Sc2Zr [R32] was studied in DFT-r2SCAN, where its μ_0M_s equals 0.069 T and its spin polarization at the Fermi level equals 28 %.

Within DFT-r2SCAN, Ti2FeRh [P4/mmm] is found to have a μ_0M_s of 0.13 T and a spin polarization at the Fermi level of 18 %.

Within DFT-r2SCAN, Eu3GdV4O16 [C222] is found to have a μ_0M_s of 0.38 T.

Within DFT-r2SCAN, Ta4FeRu3 [I4/mmm] is found to have a μ_0M_s of 0.22 T and a spin polarization at the Fermi level of 42 %.